Simulation summary

According to r2SCAN ΔSCF on r2SCAN+rVV10 geometries, an S atom (in F2S; bonded to 2 F, and to Ge of the surface) of reacted SF4 (split into F2S (on Ge) and 2 × F (on Ge)) on pristine p(2×2)-reconstructed Ge(100) with buckled dimers (coverage 0.78 × 10¹⁴ cm⁻²) (remark: its lab check passed, but had no case like this; other products may be lower; less sure, as electrons probably drifted into a level that the hole pulls down) has a BE(S 2p3/2) relative to E_vac of the surface prior to adsorption (single-line experimental calibration) of 170.52 eV.

According to HSE06 ΔSCF, an added S atom (bonded to 3 Ga at 2.27 to 2.28 Å; 0.5 Å into the Al0.25Ga0.75N from the interface at the N face (000-1) of Al0.25Ga0.75N) at an N dangling bond (backed by three Ga) with S in place of the N (charge 0; 0.5 Å into the Al0.25Ga0.75N from the interface at the N face (000-1) of Al0.25Ga0.75N) in a stack of Al2O3 film on the Al0.25Ga0.75N(0001) substrate (remark: atoms' shifts narrowly missed their lab check; one small model of the interface; the glass has partly ordered) has a S 2p3/2 line position on the binding-energy scale (Al0.25Ga0.75N VBM at zero, calibrated to one measured line) of 160.03 eV.

At the HSE06 ΔSCF on r2SCAN+rVV10 geometries level, a surface S atom (bonded to H and Zn; accepting an H bond from N, donating an H bond to S; 0.3 Å above the adsorbate-free surface's top heavy atom) beside reacted HNMe2 (turned into C2H8N (with H from the slab, with no bond to the surface)) on cubic (zinc-blende) ZnS(110) with a 1:1 H2S:top-layer Zn ratio, one third of the H2S split to SH + H (coverage 0.82 × 10¹⁴ cm⁻²) (remark: its lab check passed, but had no case like this; the surface is metastable, as it has a lower form; other products may be lower) shows a BE(S 2p3/2) relative to E_vac of the surface prior to adsorption (single-line experimental calibration) of 166.57 eV and a S 2p3/2 CLS relative to the substrate component of 0.21 eV.

At the r2SCAN ΔSCF on r2SCAN+rVV10 geometries level, an S atom (bonded to O and 2 Cl) of intact adsorbed SOCl2 on Ru(0001) slab with an ordered (2×2) overlayer of O adatoms in threefold hcp positions (¼ monolayer) (coverage 0.99 × 10¹⁴ cm⁻²) (remark: at best metastable, as a reacted form is lower) shows a S 2p3/2 core-level binding energy relative to EF (calibrated against one experimental peak) of 165.72 eV.